Simulation summary

Q: What does r²SCAN+rVV10 on rescaled PBEsol geometries give for the solute element In at the (111)-oriented free surface of cubic copper in Fm3̄m (close-packed, square-faceted A steps separated by 12.4 Å terraces on unreconstructed vicinal (557), one In for every 7.6 Å of step) (remark: not checked against measurements; sensitive to the k-mesh)?
A: The E_terrace − E_step (total energies at the most stable site of each kind, positive if the step is preferred) is 0.13 eV, the change in step line energy upon In segregation from the terrace to the step edge is -17 meV/Å, the log10 of the step-to-terrace site occupancy ratio (most stable site of each, dilute Boltzmann estimate at 25 °C) is 2.2, the log10 of the step-to-terrace site occupancy ratio (most stable site of each, dilute Boltzmann estimate at 200 °C) is 1.4 and the log10 of the step-to-terrace site occupancy ratio (most stable site of each, dilute Boltzmann estimate at 400 °C) is 1.0.

Q: What does RPBE on rescaled PBEsol geometries give for adsorbed atomic F on the (0001) surface of Ru in P63/mmc (unreconstructed, with the B step (close-packed, with a triangular microfacet), on the vicinal (01-19) surface with terraces 10.5 Å wide on average, between A and B steps in turn, one F per 8.1 Å of step) (remark: not checked against measurements)?
A: The E_terrace − E_step (total energies at the most stable site of each kind, positive if the step is preferred) is 0.45 eV, the change in step line energy upon F segregation from the terrace to the step edge is -55 meV/Å, the log10 of the step-to-terrace site occupancy ratio (most stable site of each, dilute Boltzmann estimate at 25 °C) is 7.6, the log10 of the step-to-terrace site occupancy ratio (most stable site of each, dilute Boltzmann estimate at 200 °C) is 4.8 and the log10 of the step-to-terrace site occupancy ratio (most stable site of each, dilute Boltzmann estimate at 400 °C) is 3.4.

Task: estimate the r²SCAN+rVV10 on rescaled PBEsol geometries result for the solute element Cd at the (111)-oriented free surface of cubic nickel in Fm3̄m ((332) vicinal, no reconstruction, step B (close-packed, triangular microfacet), 11.3 Å terraces, 1 Cd/7.3 Å of step) (remark: not checked against measurements).
Answer: E_terrace − E_step (total energies at the most stable site of each kind, positive if the step is preferred) 0.40 eV, change in step line energy upon Cd segregation from the terrace to the step edge -55 meV/Å, log10 of the step-to-terrace site occupancy ratio (most stable site of each, dilute Boltzmann estimate at 25 °C) 6.8, log10 of the step-to-terrace site occupancy ratio (most stable site of each, dilute Boltzmann estimate at 200 °C) 4.3 and log10 of the step-to-terrace site occupancy ratio (most stable site of each, dilute Boltzmann estimate at 400 °C) 3.0